Computed values

Compound & Case & Functional & Remark & Result \\
\hline
reduced-density amorphous InGaZnO4 (ρ = 5.24 g cm⁻³) & O atom (neighbours Ga at 1.89 Å (which has 5 O), In at 2.16 Å (5 O), In at 2.26 Å (5 O), In at 2.26 Å (6 O)), defect-free, melt-quenched sample 6, broadened by 1 eV, energy scale aligned to the experimental peak of ZnO & LAK with a full core hole on r²SCAN geometries & such values missed their lab check; a learned potential made the glass & onset of the O K-edge absorption (where the cross-section reaches 0.25 Mb) 532.07 eV; centroid of the O K-edge absorption (over 528 to 548 eV) 538.33 eV; peak energy of the O K-edge absorption (1st of 2 peaks) 534.6 eV; peak energy of the O K-edge absorption (2nd of 2 peaks) 537.1 eV \\
a-GaZnO (Ga:Zn = 1:5) & O atom (of a hydroxyl; neighbours Ga at 1.84 Å (which has 4 O), Zn at 2.03 Å (4 O); H at 0.987 Å; 0.99 Å from the defect) at interstitial H (charge +1; as a hydroxyl; nearest metals Zn at 2.3 Å, Zn at 2.4 Å, Zn at 2.4 Å, Ga at 2.6 Å and Zn at 3.1 Å), broadened by 1 eV, energy scale aligned to the experimental peak of ZnO & r²SCAN with half a core hole & such values missed their lab check; a learned potential made the glass; includes a lasting rearrangement of the glass & onset of the O K-edge absorption (where the cross-section reaches 0.25 Mb) 533.98 eV; centroid of the O K-edge absorption (over 528 to 548 eV) 540.50 eV; peak energy of the O K-edge absorption (the only peak) 540.0 eV \\
a-InGaO (In:Ga = 1:2) & O atom (neighbours Ga at 1.85 Å (which has 4 O), Ga at 1.90 Å (5 O), In at 2.13 Å (6 O)), defect-free, melt-quenched sample 6, broadened by 1 eV, energy scale aligned to the experimental peak of ZnO & r²SCAN with a full core hole & such values missed their lab check; a learned potential made the glass & onset of the O K-edge absorption (where the cross-section reaches 0.25 Mb) 532.46 eV; centroid of the O K-edge absorption (over 528 to 548 eV) 538.67 eV; peak energy of the O K-edge absorption (1st of 3 peaks) 534.4 eV; peak energy of the O K-edge absorption (2nd of 3 peaks) 538.8 eV; peak energy of the O K-edge absorption (3rd of 3 peaks) 541.3 eV \\
amorphous In-Ga-Zn oxide (In:Ga:Zn = 2:1:3) & O atom (neighbours Zn at 1.94 Å (which has 5 O), Zn at 2.01 Å (4 O), In at 2.21 Å (6 O), In at 2.21 Å (5 O); 3.73 Å from the defect) at an O vacancy (charge 0; the missing O was bonded to 1 Ga and 3 Zn; nearest metals Ga at 1.6 Å, Zn at 1.7 Å, Zn at 1.9 Å, Zn at 2.4 Å and Zn at 3.4 Å), 1 eV broadening, energy scale calibrated to ZnO's measured peak & r²SCAN with half a core hole & such values missed their lab check; a learned potential made the glass & onset of the O K-edge absorption (where the cross-section reaches 0.25 Mb) 531.44 eV; centroid of the O K-edge absorption (over 528 to 548 eV) 538.45 eV; peak energy of the O K-edge absorption (1st of 3 peaks) 533.5 eV; peak energy of the O K-edge absorption (2nd of 3 peaks) 537.8 eV; peak energy of the O K-edge absorption (3rd of 3 peaks) 544.5 eV \\
a-GaZnO (Ga:Zn = 1:1) & O atom (of a hydroxyl; neighbours Ga at 1.98 Å (which has 5 O), Zn at 2.08 Å (5 O), Zn at 2.25 Å (5 O); H at 0.983 Å; 0.98 Å from the defect) at interstitial H (charge +1; as a hydroxyl; nearest metals Zn at 2.5 Å, Ga at 2.5 Å, Zn at 2.5 Å, Zn at 2.6 Å and Ga at 2.8 Å), broadened by 1 eV, energy scale aligned to the experimental peak of ZnO & r²SCAN with a full core hole & such values missed their lab check; a learned potential made the glass; includes a lasting rearrangement of the glass & onset of the O K-edge absorption (where the cross-section reaches 0.25 Mb) 533.78 eV; centroid of the O K-edge absorption (over 528 to 548 eV) 539.51 eV; peak energy of the O K-edge absorption (1st of 2 peaks) 535.5 eV; peak energy of the O K-edge absorption (2nd of 2 peaks) 538.7 eV \\
amorphous Ga-Zn oxide (Ga:Zn = 5:1) & O atom (neighbours Ga at 1.82 Å (which has 4 O), Ga at 1.90 Å (4 O), Zn at 2.03 Å (4 O)), defect-free, quenched sample 4, 1 eV broadening, energy scale calibrated to ZnO's measured peak & LAK with a full core hole on r²SCAN geometries & such values missed their lab check; a learned potential made the glass & onset of the O K-edge absorption (where the cross-section reaches 0.25 Mb) 532.58 eV; centroid of the O K-edge absorption (over 528 to 548 eV) 538.69 eV; peak energy of the O K-edge absorption (1st of 4 peaks) 534.2 eV; peak energy of the O K-edge absorption (2nd of 4 peaks) 535.8 eV; peak energy of the O K-edge absorption (3rd of 4 peaks) 539.2 eV; peak energy of the O K-edge absorption (4th of 4 peaks) 546.9 eV \\